Calculated properties

DFT-r2SCAN run on iron hafnium zirconium nitride (FeHf₂ZrN₅) in P6₃/mmc finished: volume per atom = 12 Å3/atom
DFT-r2SCAN run on PdGeO3 in C2/c, no spin finished: heat of formation = -1.2 eV per atom
DFT-r2SCAN run on yttrium indium nitride (YIn₂N₃) in R3m finished: volume per atom = 15 Å3/atom
DFT-r2SCAN run on manganese iron arsenide (Mn₂FeAs) in Pmmm finished: shear modulus μ = 59 GPa, Young's modulus = 147 GPa
DFT-r2SCAN run on calcium magnesium manganese phosphide (CaMgMnP₂) in P3m1 finished: D_calc = 2.91 g cm⁻³, E_hull (compound itself excluded from the hull) = 29 meV/atom, cohesive energy (E_coh) = 3.80 eV per atom
r²SCAN+rVV10 run on tin molybdenum selenide (SnMo₂Se₅) in P312 finished: heat of formation = -0.7 eV per atom
r²SCAN+rVV10 run on copper zinc arsenide (Cu₂ZnAs₂) in P-42₁m finished: total magnetic moment per atom = 0.0 μB per atom
AFQMC on cohesion (with the RPA's size correction) run on calcite-type ScBO₃ finished: cohesive energy from auxiliary-field quantum Monte Carlo = 6.97 eV per atom, correlation share of E_coh = 27 %